At the r2SCAN+rVV10 level, the etch step (*O)3Si(NH2) + HF(g) + NH3(g) → (*O)3SiF + NH3(g) + NH3(g) (HF replacing NH2, with NH3 as the proton's relay) on α-cristobalite SiO₂ (101) slab, NH₂ coverage 4.9 nm⁻² (1.63 nm² cell) (remark: the surface is metastable, as it has a lower form) shows a calculated gap of the thin slab with its surface states (before the step) of 5.43 eV and a calculated gap of the thin slab with its surface states (after the step, with any gaseous product gone) of 5.25 eV.